DFT results

Task: estimate the DD-r2SCAN result for Cl replacing O neighboring an O vacancy in hafnon (HfSiO4) (ground-state configuration along the migration path) (remark: not checked against measurements).
Answer: relaxation volume (charge +1, Fermi level at the valence band top) 5.7 Å³ and relaxation volume (charge +1, Fermi level at the conduction band bottom) 9.6 Å³

Task: estimate the DFT-HSE06 result for Sn replacing Ga neighboring an As vacancy in zinc-blende GaAs (global-minimum configuration found for each charge state).
Answer: relaxation volume (charge +2, Fermi level at the valence band top) 11.1 Å³, relaxation volume (charge +2, Fermi level at the conduction band bottom) 48.6 Å³, slope of the formation energy with tensile biaxial strain in the (001) plane (charge +2, Fermi level at the valence band top) -58 meV/%, slope of the formation energy with tensile strain under uniaxial stress along [110] (charge +2, Fermi level at the valence band top, minimum over orientations) -39 meV/% and slope of the formation energy with tensile strain under uniaxial stress along [110] (charge +2, Fermi level at the valence band top, maximum over orientations) -17 meV/%